First-principles data

Cu(111) (clean surface), C atom (bonded to 3 H and N; one of 8 alike) of intact adsorbed Ge(NMe2)4, coverage 1.14 per nm² / r2SCAN ΔSCF on r2SCAN+rVV10 geometries (remark: its lab check passed, but had no case like this; the hole is probably overscreened in this small cell) / EB(C 1s) (EF = 0, calibrated to one experimental line): 285.82 eV
Ta5N6 in P63/mcm, No. 193, substitutional Pd impurity at the N site (PdN) / r2SCAN (remark: not checked against measurements; the ideal crystal is unstable in this method) / solution energy of Pd relative to bulk Pd and N2: 3.73 eV
V_Si near the Al2O3/4H-SiC(0001) interface, 0.8 Å into the 4H-SiC from interface 1, the Si face, (0001), of 4H-SiC against Al2O3, at a site bonded to 3 C + 1 O, Fermi level at the VBM of 4H-SiC, against Si / r2SCAN (remark: one site in one model; the defect moves or rebonds away from this site; not converged with the cell's size; not checked against measurements) / ΔEf, charge state -3: 10.77 eV / ΔEf, charge state -4: 11.94 eV
O vacancy with added 2 H near the interface of SiO2 on Si(001) (model 3), 0.4 Å into the amorphous SiO2 from interface 1 / HISS (remark: one site in one model; one charge is only metastable; the same calculation in HSE06 missed its lab check) / thermodynamic charge-state transition energy (+2/0) from the top of the silicon valence band: -0.43 eV